First-principles data

hexagonal La2O3 (space group P-3m1), Y on La's site next to Y on La's site, charge +1, spin 1/2, about Cs symmetry, nucleus: O with 2 Y at 2.28 Å, 1 O at 2.36 Å and 2 La at 2.50 to 2.74 Å, 2.36 Å from the atom with the most spin by HSE06 hybrid DFT -> net p spin on the atom (in its PAW sphere) 0.319 electrons
aluminium nitride (AlN), C-on-N substitution adjacent to a Ga-on-Al substitution, charge 0, spin 1/2, about C1 symmetry, nucleus: N with 4 Al at 1.89 to 1.91 Å, 3.02 Å from the atom with the most spin by HSE06 hybrid DFT -> net p spin on the atom (in its PAW sphere) 0.028 electrons
monoclinic gallium sesquioxide, Ag-on-Ga substitution, charge -1, spin 1/2, on the Ga site with 6 O at a mean 2.00 Å, about C1 symmetry, nucleus: O with 2 Ga at 1.81 to 1.90 Å and 1 Ag at 2.15 Å, 2.15 Å from the atom with the most spin by HSE06 hybrid DFT -> net p spin on the atom (in its PAW sphere) 0.105 electrons
monoclinic zirconium(IV) oxide (space group P21/c), Sr-on-Zr substitution adjacent to an O-site vacancy, charge +1, spin 1/2, on the O site with 3 Zr at a mean 2.09 Å, about C1 symmetry, nucleus: O with 4 Zr at 2.17 to 2.27 Å, 2.82 Å from the atom with the most spin by HSE06 hybrid DFT (remark: this charge is never the stable one) -> net p spin on the atom (in its PAW sphere) 0.017 electrons
monoclinic HfO2 (space group P21/c), C on O's site next to Zr on Hf's site, charge -1, spin 1/2, on the O site with 4 Hf at a mean 2.20 Å, about C1 symmetry, nucleus: O with 3 Hf at 2.12 to 2.28 Å and 1 Zr at 2.29 Å, 2.69 Å from the atom with the most spin by HSE06 hybrid DFT (remark: this charge is never the stable one) -> net p spin on the atom (in its PAW sphere) 0.023 electrons
gallium mononitride (GaN), In-on-Ga substitution adjacent to a N-site vacancy, charge 0, spin 1/2, about Cs symmetry, nucleus: N with 4 Ga at 1.93 to 1.95 Å, 1.95 Å from the atom with the most spin by HSE06 hybrid DFT -> net p spin on the atom (in its PAW sphere) 0.052 electrons
beta-trisilicon tetranitride (space group P63/m), C-on-Si substitution adjacent to a Ti-on-Si substitution, charge -1, spin 1/2, about Cs symmetry, nucleus: N with 2 Si at 1.67 to 1.68 Å and 1 Ti at 1.93 Å, 1.93 Å from the atom with the most spin, mean of 2 alike by HSE06 hybrid DFT -> net p spin on the atom (in its PAW sphere) -0.009 electrons
rutile titanium(IV) oxide (space group P42/mnm), Y-on-Ti substitution, charge 0, spin 1/2, about C1 symmetry, nucleus: O with 2 Ti at 1.89 to 1.90 Å and 1 Y at 2.18 Å, 2.67 Å from the atom with the most spin by HSE06 hybrid DFT -> net p spin on the atom (in its PAW sphere) 0.021 electrons
α-quartz silicon(IV) oxide, S-on-O substitution adjacent to F at an interstitial site, charge 0, spin 1/2, about C1 symmetry, nucleus: O with 2 Si at 1.60 to 1.61 Å, 2.65 Å from the atom with the most spin by HSE06 hybrid DFT -> net p spin on the atom (in its PAW sphere) 0.044 electrons
ordered Hf0.5Zr0.5O2 (space group Pc), Al-on-Hf substitution adjacent to a Ga-on-Hf substitution, polar orthorhombic phase, Hf and Zr in alternate (001) planes, charge -1, spin 1/2, about C1 symmetry, nucleus: O with 1 Al at 1.85 Å and 1 Zr at 2.22 Å, with the most spin by HSE06 hybrid DFT (remark: this charge is never the stable one) -> net p spin on the atom (in its PAW sphere) 0.602 electrons
c-boron nitride, S-on-N substitution adjacent to H at an interstitial site, charge +1, spin 1/2, about Cs symmetry, nucleus: N with 1 H at 1.03 Å and 3 B at 1.53 to 1.54 Å, 2.37 Å from the atom with the most spin by HSE06 hybrid DFT (remark: this charge is never the stable one) -> net p spin on the atom (in its PAW sphere) 0.129 electrons
hafnium(IV) silicate (HfSiO4) (space group I41/amd), Zn-on-Hf substitution, charge -1, spin 1/2, about Cs symmetry, nucleus: O with 1 Si at 1.62 Å, 1 Hf at 2.16 Å and 1 Zn at 2.16 Å, 2.59 Å from the atom with the most spin by HSE06 hybrid DFT (remark: this charge is never the stable one) -> net p spin on the atom (in its PAW sphere) 0.018 electrons